GGA-PBE gives tetragonal MnFe₂Al (I4/mmm, tetragonal) ((100)-plane biaxial strain: +1.5%) a net magnetic moment of 0.0 μB/atom. Measurements on unstrained MnFe2Al (L21) find a saturation moment per atom of 0.395 μB (spontaneous magnetisation at 4.2 or 5 K).
PBE+D3(BJ) gives ReSTe (P-6m2) (at 4 GPa) a net magnetic moment of 0.1 μB/atom.
GGA-PBEsol predicts that fcc nickel has a net magnetic moment of 0.7 μB/atom. In the lab, Ni (Fm-3m) shows a saturation moment per atom of 0.61 μB (fcc, 298 K).
GGA-PBE predicts that cubic MnRh₂O₄ (Fd3̄m, cubic) has a net magnetic moment of 0.0 μB/atom.